compound; space group; case; method; remark; result
MgInZr8Cu2; #139; -; PBEsol; -; density of states within about 0.4 eV of the Fermi level 0.832 states/eV per atom
LaCdSi; Cmcm; -; r²SCAN-L; -; density of states within about 0.4 eV of the Fermi level 0.624 states/eV per atom
Zr6Mn2FeRh3; #65; -; r2SCAN; -; "density of states within about 0.4 eV of the Fermi level 0.527 states/eV per atom; highest zone-centre vibration of the computed cell 266.1 cm⁻¹"
BaZn; #221; -; MS2; -; density of states within about 0.4 eV of the Fermi level 0.825 states/eV per atom
ScAgGa; #44; -; HSE06; -; "density of states within about 0.4 eV of the Fermi level 0.347 states/eV per atom; shear modulus (Hill average) 53.12 GPa; Young's modulus (Hill average) 133.2 GPa; Poisson's ratio (Hill average) 0.253; longitudinal speed of sound in a polycrystal 4.941 km/s; transverse speed of sound in a polycrystal 2.841 km/s"
CaGeIn4Se8; #160; -; r²SCAN+D3(BJ); -; density of states within about 0.4 eV of the Fermi level 0.132 states/eV per atom
A15 Mo3Pt; -; -; HSE06; -; density of states within about 0.4 eV of the Fermi level 0.762 states/eV per atom
ScRh2PtB; #123; -; HSE06; -; density of states within about 0.4 eV of the Fermi level 0.062 states/eV per atom
Hf3Ru2Ga; P4/mmm; -; HSE06; -; "density of states within about 0.4 eV of the Fermi level 0.460 states/eV per atom; highest zone-centre vibration of the computed cell 210.6 cm⁻¹"
HfZrAu4Cu2Zn4; C2/m; -; PBEsol; -; "density of states within about 0.4 eV of the Fermi level 0.500 states/eV per atom; shear modulus (Hill average) 23.86 GPa; Young's modulus (Hill average) 67.76 GPa; highest zone-centre vibration of the computed cell 205.2 cm⁻¹; Poisson's ratio (Hill average) 0.420; longitudinal speed of sound in a polycrystal 3.712 km/s"
CoCu2; P-3m1; -; PBEsol; -; "density of states within about 0.4 eV of the Fermi level 0.794 states/eV per atom; spin polarisation near the Fermi level -51.04 %; highest zone-centre vibration of the computed cell 282.8 cm⁻¹; largest spin moment on one atom 1.515 μB"
Rh5Pt; #123; -; PBEsol; -; density of states within about 0.4 eV of the Fermi level 1.415 states/eV per atom
Ca2CuPt3; R-3m; -; HSE06; -; density of states within about 0.4 eV of the Fermi level 0.384 states/eV per atom
RhNiMgIn; #47; -; r²SCAN+rVV10; -; density of states within about 0.4 eV of the Fermi level 0.345 states/eV per atom
CaYAu2Zn2; #12; -; AM05; -; density of states within about 0.4 eV of the Fermi level 0.615 states/eV per atom
V3MoS5Se3; #156; in the unit cell of W3MoS5Se3; PBEsol; -; "density of states within about 0.4 eV of the Fermi level 0.368 states/eV per atom; spin polarisation near the Fermi level -15.62 %; largest spin moment on one atom 0.981 μB"
InRuIrSn; #44; -; r²SCAN+SOC; -; density of states within about 0.4 eV of the Fermi level 0.545 states/eV per atom
AlB2-type TiB2; -; -; WC; -; density of states within about 0.4 eV of the Fermi level 0.140 states/eV per atom
SrCaMg3Ga; #160; -; rMS-RPBEl; -; "density of states within about 0.4 eV of the Fermi level 0.634 states/eV per atom; energy of mixing from Ca2Mg3Ga and Sr2Mg3Ga in the R-3m structure 2.521 meV/atom"
ZrPdZn2; #44; -; AM05; -; density of states within about 0.4 eV of the Fermi level 0.440 states/eV per atom
HfNbTa2Ge2; #63; pressure: 10 GPa; PBEsol; -; density of states within about 0.4 eV of the Fermi level 0.457 states/eV per atom
TiReSn2S8; C2/m; on the lattice of ZrReSn2S8; PBEsol; -; density of states within about 0.4 eV of the Fermi level 0.499 states/eV per atom
TiPd4; #87; -; r2SCAN; -; density of states within about 0.4 eV of the Fermi level 0.819 states/eV per atom
In4Pb3GeTe4; #8; -; rVV10; -; "density of states within about 0.4 eV of the Fermi level 0.209 states/eV per atom; highest zone-centre vibration of the computed cell 196.4 cm⁻¹; energy of mixing from InGeTe and InPbTe in the R-3m structure 3.609 meV/atom"
Y3SbAsSe; #5; -; r2SCAN; -; "density of states within about 0.4 eV of the Fermi level 0.297 states/eV per atom; highest zone-centre vibration of the computed cell 215.6 cm⁻¹; energy of mixing from Y3Sb2Se and Y3As2Se in the Immm structure 16.92 meV/atom"
Sn2PbTe3; #182; -; LAK; -; density of states within about 0.4 eV of the Fermi level 0.126 states/eV per atom
Ba6SrCa2Zn3; #35; (001)-plane biaxial strain: -1.5%; PBEsol; -; "density of states within about 0.4 eV of the Fermi level 1.160 states/eV per atom; energy relative to the unstrained cell 1.974 meV/atom; mean in-plane stress, positive in tension -0.511 GPa"
LaPb3; #166; -; PBEsol; doubtful; density of states within about 0.4 eV of the Fermi level 0.670 states/eV per atom
Hf3Rh3Ni2B; #189; -; WC; -; density of states within about 0.4 eV of the Fermi level 0.468 states/eV per atom
Pd3CuZn2; #123; -; WC; -; density of states within about 0.4 eV of the Fermi level 0.282 states/eV per atom
Ba6Sr2CaZn3; #35; -; r²SCAN+SOC; -; "density of states within about 0.4 eV of the Fermi level 1.124 states/eV per atom; energy of mixing from Ba2SrZn and Ba2CaZn in the P4mm structure 1.951 meV/atom"
CdSi; #63; -; r²SCAN-L; -; density of states within about 0.4 eV of the Fermi level 0.320 states/eV per atom